rhombohedral BiFeO3 (R3c, No. 161), neutral O self-interstitial (O_i), 30 atoms/cell; DFT-LDA; total spin magnetic moment of the cell 0.000 Bohr magnetons; maximum atom-resolved spin moment 3.845 Bohr magnetons
HfTiS2Se2 (P3m1), P substituting for Se (next to 3 Hf), 1 in 8; r²SCAN+D3(BJ) (remark: doubtful); total spin magnetic moment of the cell 0.220 Bohr magnetons; maximum atom-resolved spin moment 0.029 Bohr magnetons
tetragonal vanadium molybdenum cobalt silicide VMoCo2Si2 (P-4m2, No. 115), neutral Co antisite on the vanadium site (Co_V), 24 atoms/cell; GGA-PBE; total spin magnetic moment of the cell 2.614 Bohr magnetons; maximum atom-resolved spin moment 1.734 Bohr magnetons
monoclinic Ge3N8Si2Sn (Pm, No. 6), neutral N monovacancy (V_N) (site 3 of 8), 42 atoms/cell; r2SCAN meta-GGA (remark: doubtful); total spin magnetic moment of the cell 1 Bohr magnetons
hexagonal BN (P-6m2, No. 187), S-for-N substitution (S_N) (site 2 of 2), substitution level 1/18; r²SCAN+rVV10; total spin magnetic moment of the cell 1 Bohr magnetons; maximum atom-resolved spin moment 0.099 Bohr magnetons
hexagonal CdSe, As-for-Se substitution (As_Se), substitution level 1/18; r2SCAN meta-GGA; total spin magnetic moment of the cell 0.946 Bohr magnetons; maximum atom-resolved spin moment 0.197 Bohr magnetons
moissanite-6H (CSi), P-for-Si substitution (P_Si) (site 2 of 3), substitution level 1/24; DFT-LDA (remark: doubtful); total spin magnetic moment of the cell 0.006 Bohr magnetons; maximum atom-resolved spin moment 0.000 Bohr magnetons
CuIn2O4 (I41/amd), Zn substituting for In, 1 in 8; HSE03; total spin magnetic moment of the cell 5 Bohr magnetons; maximum atom-resolved spin moment 0.855 Bohr magnetons
CrW3C2N2 (Fmm2), neutral W vacancy (next to 4 C and 2 N), under -2.4% of biaxial strain in the (001) plane (on the ordered crystal's own axes), 24-atom cell; HSE06 hybrid DFT; total spin magnetic moment of the cell 2.274 Bohr magnetons; maximum atom-resolved spin moment 1.627 Bohr magnetons
rhombohedral indium gallium oxide InGaO3 (R32, No. 155), N-for-O substitution (N_O) (next to 2 Ga and 2 In), dopant: N, 16.7%; rSCAN; total spin magnetic moment of the cell 1 Bohr magnetons; maximum atom-resolved spin moment 0.554 Bohr magnetons
monoclinic ordered PbS0.6Se0.4 (C2/m, No. 12), neutral Pb monovacancy (V_Pb) (site 2 of 3), 30 atoms/cell; r2SCAN meta-GGA; total spin magnetic moment of the cell 0.007 Bohr magnetons; maximum atom-resolved spin moment 0.000 Bohr magnetons
BrIS2Sb2, Se-for-I substitution (Se_I) in a sheet, dopant: Se, 25%; GGA-PBE; total spin magnetic moment of the cell 0.999 Bohr magnetons; maximum atom-resolved spin moment 0.288 Bohr magnetons